First-principles data

When Ba2CdTe3 (Pnma) is calculated with r2SCAN+rVV10, the 5p-projected electron count per Te site in the occupied bands is 5.3 and the barycentre of the filled part of the Te 5p band referenced to the valence band edge Ev is -1.48 eV. When orthorhombic Al1 Bi1 O3 (Pnma) is calculated with r2SCAN, the 6s-projected electron count per Bi site in the occupied bands is 1.8, the barycentre of the filled part of the Bi 6s band referenced to the valence band edge Ev is -8.47 eV, the 6p-projected electron count per Bi site in the occupied bands is 1.2, the barycentre of the filled part of the Bi 6p band referenced to the valence band edge Ev is -4.21 eV, the 3p-projected electron count per Al site in the occupied bands is 0.7 and the barycentre of the filled part of the Al 3p band referenced to the valence band edge Ev is -5.01 eV.